First-principles data

Calculations on NbSSe [No. 164] with r2SCAN yield a density of states within about 0.2 eV of the Fermi level of 0.852 states/eV per atom.